When an O interstitial defect in BN (boron nitride) (space group F-43m) (neutral charge state) is calculated with r2SCAN + T-matrix (remark: not checked against measurements), the lowest resonant phonon-scattering frequency (sharp or broad, from the scattering phase shifts) is 7.8 THz.
We ran PBEsol (partly with r2SCAN force constants) + T-matrix on Nb incorporated on the Si sublattice in 3C-silicon carbide (space group F-43m) (in the q = +1 charge state) (remark: not checked against measurements; the defect's scattering is probably a little low; a charged defect's resonance can depend on the cell's size; from a small supercell, whose images affect the defect strongly) and found that its lowest resonant phonon-scattering frequency (sharp or broad, from the scattering phase shifts) is 5.0 THz.
When Pt incorporated on the Ga sublattice in zinc-blende gallium arsenide (space group F-43m) (in the q = +1 charge state) is calculated with PBEsol (partly with r2SCAN force constants) + T-matrix (remark: not checked against measurements; the defect's scattering is probably a little low; a charged defect's resonance can depend on the cell's size; rough, as its electronic state depends on the k-points; the force constants are rough; sensitive to a small gap between the defect's levels), the lowest resonant phonon-scattering frequency (sharp or broad, from the scattering phase shifts) is 1.2 THz.
When W on Al's site in alpha-Al2O3 (space group R-3c) (neutral, 3 unpaired electrons) is calculated with r2SCAN + T-matrix (remark: not checked against measurements; leaves out scattering by the defect's spin or reorientation), the lowest resonant phonon-scattering frequency (sharp or broad, from the scattering phase shifts) is 4.0 THz.